Computed values

HSE06 on r2SCAN geometries gives an O atom (bonded to 2 In and 1 Ga; 2.73 Å from the defect) at an O vacancy holding one H (charge -1; as H on metal; the missing O was bonded to 4 In; nearest metals In at 2.1 Å, In at 2.3 Å, In at 2.3 Å, In at 2.6 Å and Ga at 3.1 Å) in a-InGaO (In:Ga = 1:1) (remark: such values missed their lab check; a learned potential made the glass; it may ionize in a larger cell; metals trap two of the electrons, and in HSE06 such forms are almost never as stable as charge +1) a ¹⁷O quadrupolar coupling constant C_Q of 6.18 MHz.
binary-encounter-Bethe (BEB) theory on Hartree-Fock orbitals with an ωB97M-V threshold gives gaseous NiCl2(cod) (name: dichloro(1,5-cyclooctadiene)nickel) (remark: not checked against measurements; Hartree-Fock's electronic state may differ from DFT's) a total electron impact ionisation cross-section at 70 eV of 26.4 Å², a total electron impact ionisation cross-section at 100 eV of 25.9 Å², a total electron impact ionisation cross-section at 200 eV of 20.9 Å², a total electron impact ionisation cross-section at 500 eV of 12.5 Å² and a total electron impact ionisation cross-section at 1000 eV of 7.70 Å².
HISS gives O-site F in amorphous In-Ga mixed oxide ([In]:[Ga] = 1:5) (site: O, original bonds: O–Ga 1.84 Å, O–Ga 1.87 Å, O–In 2.09 Å) (remark: a learned potential made the glass; not checked against measurements; one site in one model; includes a lasting rearrangement of the glass) an O vacancy filling energy relative to ½F<sub>2</sub> (q = 0 empty, q = +1 filled, E<sub>F</sub> at the CBM, negative if exothermic) of -4.18 eV and an O vacancy filling energy relative to ½F<sub>2</sub> (q = +2 empty, q = +1 filled, E<sub>F</sub> at the CBM, negative if exothermic) of -6.37 eV.
optB88-vdW//rev-vdW-DF2 predicts that the surface step Ti(C<sub>2</sub>H<sub>5</sub>)Br<sub>3</sub>* + H* → TiBr<sub>3</sub>* + C<sub>2</sub>H<sub>6</sub>* on γ-TiAl(110) terminated by Al (remark: this method puts whole depositions too far uphill) has a reaction energy with each species adsorbed separately of 0.10 eV.
a collision-limit estimate on ωB97M(2)//PBE0-D3(BJ) gives the gas-phase reaction Al(NH2)3 → Al(NH2)2 + NH2 (remark: not checked against measurements; a structure keeps a stray imaginary mode) a log10 of the upper-bound first-order rate constant (s⁻¹) in the high-pressure limit at 200 °C of -31.0, a log10 of the upper-bound first-order rate constant (s⁻¹) in the high-pressure limit at 300 °C of -22.4 and a log10 of the upper-bound first-order rate constant (s⁻¹) in the high-pressure limit at 400 °C of -16.4.
RPBE//rev-vdW-DF2 predicts that the reaction Ti(N(CH3)2)4(g) + 7 AlH3(N(CH3)3)(g) → Al3Ti(s) + 4 AlH2(N(CH3)2)(g) + 7 N(CH3)3(g) + 13/2 H2(g) (remark: this method missed its lab check, putting depositions too far uphill) has a ΔE<sub>elec</sub> of reaction of 0.33 eV, a free energy of reaction, ΔG<sub>r</sub>, at 200 °C and a partial pressure of 1 bar for each gas of -5.89 eV, a free energy of reaction, ΔG<sub>r</sub>, at 300 °C and a partial pressure of 1 bar for each gas of -7.07 eV and a free energy of reaction, ΔG<sub>r</sub>, at 400 °C and a partial pressure of 1 bar for each gas of -8.26 eV.
r²SCAN predicts that an O atom (bonded to 3 In; 3.74 Å from the defect) at an O vacancy holding one H (charge -1; as H on metal; the missing O was bonded to 2 In and 1 Ga; nearest metals Zn at 1.5 Å, In at 1.9 Å, Zn at 2.1 Å, Zn at 2.6 Å and Ga at 3.0 Å) in amorphous InGaZnO4 (cooled at 270 K/ps) (remark: such values missed their lab check; a learned potential made the glass; metals trap two of the electrons, and in HSE06 such forms are almost never as stable as charge +1; includes a lasting rearrangement of the glass) has a ¹⁷O quadrupolar coupling constant C_Q of 4.97 MHz and a quadrupolar asymmetry of 0.45.
r2SCAN+rVV10 gives one H2O molecule on free-standing monolayer h-BN with a divacancy (dissociated and chemisorbed) (remark: bonds of the sheet break open; one such state, which may not be the lowest) a maximum displacement of the membrane atoms of 0.66 Å and a net spin magnetisation of 0.00 Bohr magnetons.